First-principles data

According to r2SCAN, ScRh3B2 in P6/mmm (+3% shear strain between [0001] and [1-100]) (remark: without LO-TO splitting) has a highest optical phonon frequency at Γ of 648 cm⁻¹.
At the DSH level, zinc-blende ZnSe shows a calculated direct gap Eg,dir of 2.841 eV. As measured, it has a band gap of 2.8 eV (0 K).
At the PBEsol level, MgY3N in Pm-3m shows a bulk elastic modulus of 77 GPa.
At the RS-DDH level, AgNO3 in R-3c shows a calculated direct gap Eg,dir of 3.751 eV.